First-principles data

compound & space group & system & theory & remark & result \\
\hline
Ti2MoAlC2 & P63mc & -3% biaxial strain in the (11-20) plane, other dimensions held & PET-OMat-S (machine-learned potential) & - & energy relative to the unstrained cell 33.65 meV/atom; mean in-plane stress, positive in tension -15.47 GPa \\
ordered Zr0.25Ti0.75S2 & C222 & - & r²SCAN & - & volume 21.1 Å³ per atom \\
NbV2TiO8 & Cmm2 & - & r²SCAN+rVV10 & - & net magnetic moment 0.25 μB per atom \\
Ge2SSe & - & sheet & LAK & doubtful & electron affinity 2.87 eV \\